According to scalar-relativistic PBE0, the isolated neutral Ar–Sn diatomic system (lowest electronic state found, classical scattering by the repulsive part of the potential, by centre-of-mass energy) (remark: not checked against measurements) has a momentum-transfer cross section at 100 eV of 4.58 Å², a momentum-transfer cross section at 300 eV of 2.67 Å², a momentum-transfer cross section at 1000 eV of 1.38 Å² and a momentum-transfer cross section at 3000 eV of 0.673 Å².
At the scalar-relativistic PBE0 level, the isolated neutral Al–V diatomic system (lowest electronic state found, classical scattering by the repulsive part of the potential, by centre-of-mass energy) (remark: not checked against measurements) shows a momentum-transfer cross section at 100 eV of 3.09 Å², a momentum-transfer cross section at 300 eV of 1.74 Å², a momentum-transfer cross section at 1000 eV of 0.772 Å² and a momentum-transfer cross section at 3000 eV of 0.347 Å².
According to scalar-relativistic LDA, an isolated pair of neutral Ta and Au atoms (lowest electronic state found, classical scattering by the repulsive part of the potential, by centre-of-mass energy) (remark: not checked against measurements) has a momentum-transfer cross section at 100 eV of 5.36 Å², a momentum-transfer cross section at 300 eV of 3.63 Å², a momentum-transfer cross section at 1000 eV of 2.20 Å² and a momentum-transfer cross section at 3000 eV of 1.30 Å².
At the scalar-relativistic PBE0 level, the isolated neutral Br–Pt diatomic system (lowest electronic state found, classical scattering by the repulsive part of the potential, by centre-of-mass energy) (remark: not checked against measurements) shows a momentum-transfer cross section at 100 eV of 4.84 Å², a momentum-transfer cross section at 300 eV of 3.21 Å², a momentum-transfer cross section at 1000 eV of 1.84 Å² and a momentum-transfer cross section at 3000 eV of 1.02 Å².